formula; space group; case; method; result; observed
BeSe; R3m; -; HSE06+D3; computed VBM–CBM gap 3.71 eV; BeSe (F-43m): band gap = 4.2 eV
cubic potassium barium carbide (KBaC3); No. 199; -; a learned potential, on a structure that the potential relaxed and DFT didn't; "mean atomic volume of the structure optimised with a machine-learned potential and not with DFT 21.46 Å³/atom; MLIP formation energy (MLIP-relaxed structure, no DFT relaxation) -0.036 eV atom⁻¹; MLP-predicted formation energy with respect to competing phases for a structure relaxed by the MLP only, without DFT 86 meV atom⁻¹"; -
hexagonal lithium cobalt phosphide (LiCoP); No. 189; -; r2SCAN+rVV10; enthalpy of formation -0.55 eV atom⁻¹; -
tetragonal silver zinc aluminum telluride (AgZn2AlTe4); No. 121; -; r2SCAN+rVV10; computed VBM–CBM gap 1.62 eV; -
orthorhombic calcium cobalt silicide (CaCoSi2); No. 63; -; r²SCAN; average volume per atom 16.6 Å³/atom; -
orthorhombic Zn2Be2Se3S; No. 31; -; r2SCAN, without spin-orbit coupling, over all directions; electron effective mass 0.40 mₑ; -
Bi2O3; Fd-3m; -; HSE; computed Eg (direct) 4.11 eV; Bi2O3 (β, tetragonal, P-421c): band gap = 2.58 eV
tetragonal Ca2Zn2ThSi3O12; No. 142; -; r2SCAN+U, scaled to measurement; photoluminescence (PL) emission energy of divalent manganese from r2SCAN with a Hubbard U correction 1.66 eV; -
CsLaAu2Sb2; P63/mmc; (0001) surface; r²SCAN; WF 0.87 eV; -
orthorhombic niobium silicide (NbSi); No. 63; (101) slab; r²SCAN; γ_surf 1.44 J/m²; -
trigonal calcium yttrium germanide (Ca3Y7Ge6); No. 149; -; r²SCAN; "ρ 4.76 g/cm3; decomposition energy (negative if stable) 17 meV atom⁻¹; cohesive energy of the solid 4.52 eV atom⁻¹; total density of states (TDOS) at EF 0.11 per eV per atom"; -
rhombohedral yttrium indium oxide (Y3InO6); No. 148; (21-34) slab; r²SCAN; γ_surf 1.33 J/m²; -
rhombohedral yttrium boride (YB); No. 166; -; r2SCAN+rVV10; average volume per atom 17.1 Å³/atom; -
trigonal magnesium bismuth iodide (Mg2BiI); No. 156; -; r2SCAN+rVV10; "ρ 5.02 g/cm3; cohesive energy of the solid 2.47 eV atom⁻¹"; -
NbCu2Au15In2; Pm; -; HSE; net spin moment 0.00 μ_B/atom; -
tetragonal intermetallic Ni2IrPd7; No. 123; -; r²SCAN; net spin moment 0.16 μ_B/atom; -
tetragonal yttrium aluminum nitride (YAl15N16); No. 111; -; r²SCAN; incompressibility 200 GPa; -
Cs3SbS4; Pnma; -; r2SCAN+rVV10; enthalpy of formation -1.13 eV atom⁻¹; -
CsSc3Te4; P-3m1; -; r2SCAN+rVV10; "surface energy of the most stable facet and termination 0.44 J/m²; work function Φ for the most stable facet and termination 1.89 eV"; -
tetragonal Cs4Li3MgSbTe3; No. 129; -; HSE06+D3; average volume per atom 32.4 Å³/atom; -
rhombohedral BeGeO3; No. 167; -; HSE; "computed Eg (direct) 5.23 eV; bandgap calculated with spin–orbit coupling (SOC) 5.22 eV; ρ 5.22 g/cm3; decomposition energy (negative if stable) 153 meV atom⁻¹"; -
monoclinic BiMg8RhSn14O40; No. 6; -; r²SCAN; "shear modulus μ 64 GPa; Young's modulus 169 GPa"; -
Ce2Hf5N9; C2/m; -; r²SCAN; enthalpy of formation -1.89 eV atom⁻¹; -
rhombohedral Ni(NO3)2 (nickel nitrate); No. 148; -; r2SCAN+U+rVV10; "ρ 2.89 g/cm3; decomposition energy (negative if stable) 113 meV atom⁻¹"; -